Computed values

Crystal & Space group & System & experiment & Functional & Result \\
\hline
Sc2Ru3Si4 & C2/c & - & - & DFT (r2SCAN) & 400–700 nm absorption cross section per volume of a sphere in water in the small-particle limit 9.7 μm²/μm³; 700–1350 nm absorption cross section per volume of a sphere in water in the small-particle limit 3.1 μm²/μm³ \\
Ba$_{2}$AcNpN$_{4}$ & #10 & - & - & DFT (r2SCAN) & closest Np–N contact distance 2.10 Å; closest Ac–N contact distance 2.64 Å; closest Ba–N contact distance 2.83 Å \\
SiO2 & I-42d & - & SiO2 (phase not stated): cohesive energy 6.24 eV per atom (atomization enthalpy at 298 K, from measured heats, thermochemical cycle), density 2.65 g/cm³ (crystalline) & DFT (r2SCAN) & E_above_hull 6 meV/atom; cohesive energy E$_{c}$ 6.47 eV/atom; mass per unit volume 2.23 g/cm³ \\
Y$_{2}$MgVO$_{6}$ & #148 & - & - & r2SCAN+U & V atomic magnetic moment μ(V) 0.78 μ_B \\
La2IrSn8 & P4/mmm & 193Ir Mössbauer spectrum & - & DFT (r2SCAN) & Ir Mössbauer shift δ (w.r.t. Ir metal) -0.98 mm/s \\
Ba$_{2}$InPuO$_{6}$ & #2 & - & - & DFT (r2SCAN) & Pu atomic magnetic moment μ(Pu) 2.74 μ_B \\
AgPd(SO4)2 & P-1 & - & - & DFT (r2SCAN) & m$_{e}$* 11.00 mₑ \\
K$_{8}$PaO$_{6}$ & #148 & - & - & r2SCAN+rVV10 & partial DOS of Pa 6d states at E$_{F}$ per eV and Pa atom 0.004; partial DOS of Pa 5f states at E$_{F}$ per eV and Pa atom 0.015; partial DOS of O 2p states at E$_{F}$ per eV and O atom 0.017 \\